Within r²SCAN, an O atom (bonded to 3 In; 4.00 Å from the defect) at an O vacancy (charge +2; the missing O was bonded to 1 In, 1 Ga and 2 Zn; nearest metals Ga at 2.2 Å, In at 2.4 Å, Zn at 2.7 Å, Zn at 2.9 Å and Ga at 3.3 Å) in a-InGaZnO4 (cooling rate 270 K/ps) (remark: not checked against measurements; a learned potential made the glass; without the cell's charged background, about 0.2 eV higher per unit of positive charge; with the core hole its sign may differ) is found to have an O 1s binding energy shift in the initial-state approximation, relative to the O mean in the pristine film of -0.64 eV and an O 1s BE shift (initial state only, same atom, defective minus pristine) of -0.12 eV.

An O atom (bonded to 3 In and 1 Zn; 3.41 Å from the defect) at interstitial H (charge -1; as H on metal; nearest metals Zn at 1.6 Å, Zn at 1.9 Å, In at 2.9 Å, Zn at 3.0 Å and Zn at 3.0 Å) in amorphous ternary oxide containing indium and zinc in a mole ratio of 1 to 3 was studied in r²SCAN (remark: not checked against measurements; a learned potential made the glass; usually not the lowest form at this charge; without the cell's charged background, about 0.2 eV higher per unit of positive charge; with the core hole its sign may differ), where its O 1s binding energy shift in the initial-state approximation, relative to the O mean in the pristine film equals -0.09 eV and its O 1s BE shift (initial state only, same atom, defective minus pristine) equals 0.03 eV.

Within r²SCAN, an O atom (bonded to 4 Ga; to 3 Ga without the defect; 3.44 Å from the defect) at an O vacancy (charge 0; the missing O was bonded to 3 Ga; nearest metals Ga at 1.5 Å, Ga at 1.6 Å, Ga at 2.2 Å, Ga at 3.4 Å and Ga at 3.7 Å) in amorphous ternary oxide containing gallium and zinc in a mole ratio of 5 to 1 (remark: not checked against measurements; a learned potential made the glass; with the core hole its sign may differ) is found to have an O 1s binding energy shift in the initial-state approximation, relative to the O mean in the pristine film of -0.31 eV and an O 1s BE shift (initial state only, same atom, defective minus pristine) of -0.01 eV.

Within r²SCAN, an O atom (bonded to 2 In and 1 Ga; 3.72 Å from the defect) at interstitial H (charge +1; as a hydroxyl; nearest metals Zn at 2.3 Å, In at 2.4 Å, Ga at 2.5 Å, Zn at 2.7 Å and In at 3.0 Å) in a-In–Ga–Zn–O with cation ratio In:Ga:Zn = 4:2:3 (remark: not checked against measurements; a learned potential made the glass; includes a lasting rearrangement of the glass; without the cell's charged background, about 0.2 eV higher per unit of positive charge; with the core hole its sign may differ) is found to have an O 1s binding energy shift in the initial-state approximation, relative to the O mean in the pristine film of -0.30 eV and an O 1s BE shift (initial state only, same atom, defective minus pristine) of 0.00 eV.

Within r²SCAN, an O atom (bonded to 3 Ga; 2.56 Å from the defect) at interstitial H (charge +1; as a hydroxyl; nearest metals In at 2.7 Å, Ga at 2.9 Å, In at 2.9 Å, Ga at 3.2 Å and Ga at 3.3 Å) in a-In–Ga–Zn–O with cation ratio In:Ga:Zn = 1:2:1 (remark: not checked against measurements; a learned potential made the glass; includes a lasting rearrangement of the glass; without the cell's charged background, about 0.2 eV higher per unit of positive charge; with the core hole its sign may differ) is found to have an O 1s binding energy shift in the initial-state approximation, relative to the O mean in the pristine film of 0.44 eV and an O 1s BE shift (initial state only, same atom, defective minus pristine) of 0.66 eV.

An O atom (bonded to 4 In; 2.63 Å from the defect) at interstitial H (charge -1; as a hydroxyl; nearest metals In at 2.6 Å, In at 2.7 Å, In at 2.8 Å, In at 2.9 Å and In at 3.0 Å) in In2O3 with an amorphous structure was studied in r²SCAN (remark: not checked against measurements; a learned potential made the glass; metals trap two of the electrons, and in HSE06 such forms are almost never as stable as charge +1; includes a lasting rearrangement of the glass; without the cell's charged background, about 0.2 eV higher per unit of positive charge; with the core hole its sign may differ), where its O 1s binding energy shift in the initial-state approximation, relative to the O mean in the pristine film equals -0.29 eV and its O 1s BE shift (initial state only, same atom, defective minus pristine) equals -0.23 eV.

An O atom (bonded to 1 In and 3 Zn; 2.19 Å from the defect) at an O vacancy (charge 0; the missing O was bonded to 2 In and 2 Zn; nearest metals Zn at 1.7 Å, In at 2.2 Å, In at 2.6 Å, Zn at 3.0 Å and Ga at 3.1 Å) in a-In–Ga–Zn–O with cation ratio In:Ga:Zn = 1:1:2 was studied in r²SCAN (remark: not checked against measurements; a learned potential made the glass; with the core hole its sign may differ), where its O 1s binding energy shift in the initial-state approximation, relative to the O mean in the pristine film equals 0.10 eV and its O 1s BE shift (initial state only, same atom, defective minus pristine) equals 0.34 eV.

Within r²SCAN, an O atom (bonded to 4 In; 2.88 Å from the defect) at an O vacancy holding one H (charge +1; as H on metal; the missing O was bonded to 4 In; nearest metals In at 2.1 Å, In at 2.1 Å, In at 2.4 Å, In at 2.5 Å and In at 3.6 Å) in amorphous ternary oxide containing indium and zinc in a mole ratio of 1 to 1 (remark: not checked against measurements; a learned potential made the glass; without the cell's charged background, about 0.2 eV higher per unit of positive charge; with the core hole its sign may differ) is found to have an O 1s binding energy shift in the initial-state approximation, relative to the O mean in the pristine film of 0.02 eV and an O 1s BE shift (initial state only, same atom, defective minus pristine) of 0.05 eV.

An O atom (bonded to 1 Ga and 2 Zn; 3.29 Å from the defect) at an O vacancy holding one H (charge +1; as H on metal; the missing O was bonded to 4 Zn; nearest metals Zn at 1.9 Å, Zn at 2.1 Å, Zn at 2.4 Å, Zn at 2.8 Å and Zn at 2.9 Å) in a-In–Ga–Zn–O with cation ratio In:Ga:Zn = 1:1:4 was studied in r²SCAN (remark: not checked against measurements; a learned potential made the glass; without the cell's charged background, about 0.2 eV higher per unit of positive charge; with the core hole its sign may differ), where its O 1s binding energy shift in the initial-state approximation, relative to the O mean in the pristine film equals -0.12 eV and its O 1s BE shift (initial state only, same atom, defective minus pristine) equals 0.08 eV.

An O atom (bonded to 3 In and 1 Ga; 2.60 Å from the defect) at an O vacancy (charge 0; the missing O was bonded to 2 In and 1 Zn; nearest metals In at 2.0 Å, Zn at 2.1 Å, In at 2.6 Å, In at 2.7 Å and Ga at 3.4 Å) in a-In–Ga–Zn–O with cation ratio In:Ga:Zn = 3:1:1 was studied in r²SCAN (remark: not checked against measurements; a learned potential made the glass; it may ionize in a larger cell; with the core hole its sign may differ), where its O 1s binding energy shift in the initial-state approximation, relative to the O mean in the pristine film equals 0.98 eV and its O 1s BE shift (initial state only, same atom, defective minus pristine) equals 0.10 eV.

Within r²SCAN, an O atom (bonded to 2 In and 2 Zn; 3.35 Å from the defect) at an O vacancy (charge 0; the missing O was bonded to 2 In and 2 Zn; nearest metals Zn at 1.7 Å, Zn at 1.8 Å, In at 2.4 Å, In at 2.7 Å and Zn at 2.7 Å) in amorphous In-Ga-Zn oxide (In:Ga:Zn = 5:1:3) (remark: not checked against measurements; a learned potential made the glass; with the core hole its sign may differ) is found to have an O 1s binding energy shift in the initial-state approximation, relative to the O mean in the pristine film of 0.19 eV and an O 1s BE shift (initial state only, same atom, defective minus pristine) of -0.14 eV.

Within r²SCAN, an O atom (bonded to 2 In and 1 Ga; 3.14 Å from the defect) at an O vacancy holding two H (charge +2; as one H on metal and a hydroxyl; the missing O was bonded to 2 In, 1 Ga and 1 Zn; nearest metals Ga at 1.8 Å, In at 2.2 Å, Zn at 2.5 Å, In at 2.5 Å and In at 3.6 Å) in a-In–Ga–Zn–O with cation ratio In:Ga:Zn = 2:3:1 (remark: not checked against measurements; a learned potential made the glass; without the cell's charged background, about 0.2 eV higher per unit of positive charge; with the core hole its sign may differ) is found to have an O 1s binding energy shift in the initial-state approximation, relative to the O mean in the pristine film of 0.13 eV and an O 1s BE shift (initial state only, same atom, defective minus pristine) of 0.10 eV.

Within r²SCAN, an O atom (neighbours Ga at 1.85 Å (which has 4 O), Ga at 1.92 Å (5 O), Zn at 1.99 Å (4 O)) in amorphous In-Ga-Zn oxide (In:Ga:Zn = 2:1:2) (defect-free, quenched sample 3) (remark: not checked against measurements; a learned potential made the glass) is found to have an O 1s binding energy shift in the initial-state approximation, relative to the O mean in the pristine film of -0.09 eV.

An O atom (bonded to 1 Ga and 3 Zn; 3.18 Å from the defect) at an O vacancy holding one H (charge -1; as H on metal; the missing O was bonded to 4 Zn; nearest metals Zn at 1.6 Å, Zn at 1.8 Å, Zn at 1.9 Å, Zn at 2.1 Å and Zn at 2.9 Å) in amorphous Ga-Zn oxide (Ga:Zn = 1:2) was studied in r²SCAN (remark: not checked against measurements; a learned potential made the glass; it may ionize in a larger cell; metals trap two of the electrons, and in HSE06 such forms are almost never as stable as charge +1; without the cell's charged background, about 0.2 eV higher per unit of positive charge; with the core hole its sign may differ), where its O 1s binding energy shift in the initial-state approximation, relative to the O mean in the pristine film equals -0.42 eV and its O 1s BE shift (initial state only, same atom, defective minus pristine) equals -0.15 eV.

Within r²SCAN, an O atom (bonded to 3 Ga; 2.87 Å from the defect) at interstitial H (charge +1; as a hydroxyl; nearest metals Ga at 2.3 Å, Ga at 2.6 Å, Ga at 2.6 Å, Ga at 2.7 Å and Ga at 2.9 Å) in amorphous ternary oxide containing indium and gallium in a mole ratio of 1 to 5 (remark: not checked against measurements; a learned potential made the glass; without the cell's charged background, about 0.2 eV higher per unit of positive charge; with the core hole its sign may differ) is found to have an O 1s binding energy shift in the initial-state approximation, relative to the O mean in the pristine film of 0.17 eV and an O 1s BE shift (initial state only, same atom, defective minus pristine) of 0.18 eV.

An O atom (bonded to 1 In and 2 Ga; 3.23 Å from the defect) at an O vacancy (charge 0; the missing O was bonded to 2 In and 1 Ga; nearest metals In at 1.8 Å, In at 2.3 Å, Ga at 3.0 Å, Ga at 3.1 Å and Ga at 3.3 Å) in amorphous In-Ga oxide (In:Ga = 1:1) was studied in r²SCAN (remark: not checked against measurements; a learned potential made the glass; with the core hole its sign may differ), where its O 1s binding energy shift in the initial-state approximation, relative to the O mean in the pristine film equals -0.20 eV and its O 1s BE shift (initial state only, same atom, defective minus pristine) equals 0.16 eV.

An O atom (of a hydroxyl; neighbours Zn at 1.98 Å (which has 4 O), Ga at 2.08 Å (5 O), In at 2.21 Å (5 O); H at 1.016 Å; 1.02 Å from the defect) at interstitial H (charge -1; as a hydroxyl; nearest metals Zn at 2.2 Å, Ga at 2.5 Å, Ga at 2.7 Å, In at 2.8 Å and Ga at 3.0 Å) in a-In–Ga–Zn–O with cation ratio In:Ga:Zn = 1:3:2 was studied in r²SCAN (remark: not checked against measurements; a learned potential made the glass; it may ionize in a larger cell; metals trap two of the electrons, and in HSE06 such forms are almost never as stable as charge +1; includes a lasting rearrangement of the glass; without the cell's charged background, about 0.2 eV higher per unit of positive charge; with the core hole its sign may differ), where its O 1s binding energy shift in the initial-state approximation, relative to the O mean in the pristine film equals 0.21 eV and its O 1s BE shift (initial state only, same atom, defective minus pristine) equals 0.95 eV.

Within r²SCAN, an O atom (bonded to 2 In and 1 Ga; 3.18 Å from the defect) at an O vacancy (charge +2; the missing O was bonded to 2 In and 1 Ga; nearest metals In at 2.3 Å, In at 2.4 Å, Ga at 2.6 Å, Zn at 3.4 Å and Ga at 3.5 Å) in a-In–Ga–Zn–O with cation ratio In:Ga:Zn = 3:1:2 (remark: not checked against measurements; a learned potential made the glass; without the cell's charged background, about 0.2 eV higher per unit of positive charge; with the core hole its sign may differ) is found to have an O 1s binding energy shift in the initial-state approximation, relative to the O mean in the pristine film of -0.45 eV and an O 1s BE shift (initial state only, same atom, defective minus pristine) of -0.01 eV.

An O atom (bonded to 1 In and 3 Zn; 2.93 Å from the defect) at interstitial H (charge -1; as H on metal; nearest metals Zn at 1.7 Å, In at 2.0 Å, Zn at 3.0 Å, In at 3.0 Å and Zn at 3.5 Å) in a-In–Ga–Zn–O with cation ratio In:Ga:Zn = 2:1:3 was studied in r²SCAN (remark: not checked against measurements; a learned potential made the glass; usually not the lowest form at this charge; without the cell's charged background, about 0.2 eV higher per unit of positive charge; with the core hole its sign may differ), where its O 1s binding energy shift in the initial-state approximation, relative to the O mean in the pristine film equals -0.05 eV and its O 1s BE shift (initial state only, same atom, defective minus pristine) equals -0.11 eV.

An O atom (bonded to 1 In, 1 Ga and 1 Zn; 3.68 Å from the defect) at an O vacancy holding two H (charge +2; as one H on metal and a hydroxyl; the missing O was bonded to 1 In, 1 Ga and 2 Zn; nearest metals In at 1.8 Å, Zn at 2.0 Å, Zn at 2.2 Å, Ga at 2.4 Å and Zn at 3.6 Å) in a-In–Ga–Zn–O with cation ratio In:Ga:Zn = 2:1:1 was studied in r²SCAN (remark: not checked against measurements; a learned potential made the glass; without the cell's charged background, about 0.2 eV higher per unit of positive charge; with the core hole its sign may differ), where its O 1s binding energy shift in the initial-state approximation, relative to the O mean in the pristine film equals -0.24 eV and its O 1s BE shift (initial state only, same atom, defective minus pristine) equals 0.06 eV.